Calculated properties

With r2SCAN+U, we obtain for the sodium neptunium oxide NaNp4O12 (P-1, triclinic) an average volume per atom of 16.3 Å³ per atom.
With DFT (r2SCAN), we obtain for BaMgAg2 intermetallic (R-3m, rhombohedral) a single-crystal elastic constant C11 of 68.5 GPa, a single-crystal elastic constant C12 of 30.9 GPa, a single-crystal elastic constant C13 of 19.2 GPa, a single-crystal elastic constant C33 of 47.9 GPa, a single-crystal elastic constant C44 of 12.2 GPa and a single-crystal elastic constant C14 of -0.6 GPa.
With DFT (r2SCAN), we obtain for ZrNb2Al5 (I4/mmm) a single-crystal elastic constant C11 of 190 GPa, a single-crystal elastic constant C12 of 129 GPa, a single-crystal elastic constant C13 of 78.7 GPa, a single-crystal elastic constant C33 of 212 GPa, a single-crystal elastic constant C44 of 104 GPa and a single-crystal elastic constant C66 of 115 GPa.
Calculations on Sr8GaSn2 intermetallic (C2/m, monoclinic) with DFT (r2SCAN) yield an average Sr Bader charge of 1.05 e, an average Ga Bader charge of -3.08 e and an average Sn Bader charge of -2.65 e.
With DFT (r2SCAN), we obtain for La2YPd2AgIn3 (Amm2) a Vzz(Pd) of 16.4 ×10²¹ V/m², a ηQ(Pd) of 0.10, an absolute value of the nuclear quadrupole coupling constant of palladium of 261 MHz, a highest-frequency Pd NQR line of 78.2 MHz, a Vzz(Ag) of 2.32 ×10²¹ V/m² and a ηQ(Ag) of 0.32.
Calculations on Mg2Al3Sn intermetallic (R-3m, rhombohedral) with DFT (r2SCAN) yield an unscreened free-electron (Drude) plasma energy of 7.54 eV, a smallest principal Drude plasma energy ħω_p of 7.11 eV, a lowest bulk plasmon energy of 13.69 eV, a negative of the ratio of the real to the imaginary part of the permittivity at 633 nm of 0.88, a total solar absorptance of an opaque surface of 19 % and a daylight transmittance of a 10 nm film of 10 %.
Calculations on Sc2MoAl3 (R-3m) with DFT (r2SCAN) yield an absorptive part of the interband relative permittivity at 3 eV of 13 and an absorptive part of the interband relative permittivity at 5 eV of 7.6.
Calculations on BaPt3In2 intermetallic (P6/mmm, hexagonal) with DFT (r2SCAN) yield a minimum Pt–In interatomic distance of 2.74 angstrom and a minimum Ba–In interatomic distance of 3.43 angstrom.
Calculations on Li3PtSc3O8 (R-3m) with DFT (r2SCAN) yield a formation enthalpy of -2.69 eV per atom.
With DFT (r2SCAN), we obtain for the lanthanum gold nitride La4Au2N (Cmce, orthorhombic) a mean Bader atomic volume of lanthanum of 24.9 Å³, a mean Bader atomic volume of gold of 39.1 Å³ and a mean Bader atomic volume of nitrogen of 15.4 Å³.
Calculations on the barium tantalum fluoride BaTaF7 (Pa-3, cubic) with DFT (r2SCAN) yield a hydrostatic pressure coefficient of the energy gap of 16.7 meV/GPa, a calculated volumetric deformation potential of the energy gap of -0.88 eV, a calculated hydrostatic deformation potential of the lowest direct gap (dE/d ln V) of -0.89 eV and a bulk modulus B of 52.3 GPa.
With DFT (r2SCAN), we obtain for Fe2Ni5Ir2 (C2/m) a density of states at the Fermi energy including spin-orbit interaction of 0.93 per eV per atom and a spin-orbit-corrected cohesive energy E_coh of 5.00 eV per atom.